First-principles data

LaCu3Ge2 in P6_3/mmc, Si atom occupying a Ge lattice site (Si(Ge)), on 1 of 12 sublattice sites / DFT (PBEsol) / substitution energy E_sub -0.1 eV
Ti4C3Bi(11-20) slab in R-3m, 6.3 Å thick film / DFT (r2SCAN) / density of states within about 0.2 eV of the Fermi energy 0.646 states/eV per atom